Simulation summary

Compound  Space group  System  Functional  Remark  Result
FeAl5Cd  Ama2  -  r2SCAN  -  density of states within about 0.4 eV of the Fermi level 0.313 states/eV per atom
VNi2Al  P4/mmm  -1% biaxial strain parallel to (001)  r²SCAN+rVV10  -  density of states within about 0.2 eV of the Fermi level 0.880 states/eV per atom; mean Fermi velocity 3.266 10⁵ m/s; energy relative to the unstrained cell 1.028 meV/atom; mean in-plane stress, positive in tension -1.726 GPa
Ni2AgCu2In  P-6m2  -  r²SCAN-L  doubtful: it includes the strain energy of another functional's geometry  formation energy 0.17 eV/atom
Zr3NbAl2C2  P3m1  -  PBEsol  -  bulk modulus 144 GPa
Sc3RuRh2Ga3  P-62m  -  PBEsol  -  volume 16.1 Å³/atom
InAl4PAs4  Imm2  -  r²SCANh  -  calculated band gap 2.14 eV
ZrNb2MoB4  R-3m  -  PBEsol+DMFT  -  largest lasting moment of a d shell in the paramagnet 0.044 μB; largest instantaneous moment of a d shell 1.703 μB; mass enhancement of the quasiparticles 1.045
PdInSn4  P4/mmm  -  PBEsol  without LO-TO splitting  highest zone-center phonon 146 cm-1
Mo4Te5S3  Cm  -  r²SCAN+rVV10  -  calculated band gap 0.73 eV
W2Si3C5  Imm2  +1.5% uniaxial strain along [010]  mBEEF  -  density of states within about 0.2 eV of the Fermi level 0.366 states/eV per atom
AgSn2Se3  Immm  +1% biaxial strain parallel to (001)  r2SCAN  -  longest distance from Sn to its first shell of neighbours 2.923 Å; strain normal to the (001) plane -1.044 %
Ti2MoSiGe5  C2  -  HSE06  -  density of states within about 0.2 eV of the Fermi level 0.234 states/eV per atom
cubic CsPbBr3  Pm-3m  -  r2SCAN  -  electron effective mass 0.23 m_e
TaNi7  Fm-3m  +1.5% uniaxial strain along [110]  SevenNet-0 (machine-learned potential)  -  energy relative to the unstrained cell 1.266 meV/atom; uniaxial stress, positive in tension 2.254 GPa
InAu2Sb  P4/mmm  +0.5% uniaxial strain along [100]  PBEsol  doubtful: the k-mesh, or the interpolation on it, may be too coarse  energy relative to the unstrained cell 0.087 meV/atom; uniaxial stress, positive in tension 0.176 GPa
Fe5Si  P-62m  +1% biaxial strain in the (0001) plane  PBEsol  -  lattice constant a 4.266 Å; lattice constant c 3.939 Å; density 8.221 g/cm³; mean distance to the nearest neighbour 2.427 Å; shortest distance from Si to its first shell of neighbours 2.425 Å; longest distance from Si to its first shell of neighbours 2.463 Å